Simulation summary

OH-terminated α-cristobalite SiO2(101) (4.9 single silanols/nm²), etch step (*O)2SiF2 + HF(g) → (*O)SiF3 + *OH (HF breaking the Si-O back bond, with a neighbouring group of the surface as the proton's relay; once the site has reacted with 1 HF), 1.63 nm² cell by r2SCAN+rVV10 -> bond length of the newly formed Si–F bond in the product state 1.57 Å, length of the new O-H bond in the product (shorter of two) 0.96 Å, length of the new O-H bond in the product (longer of two) 0.97 Å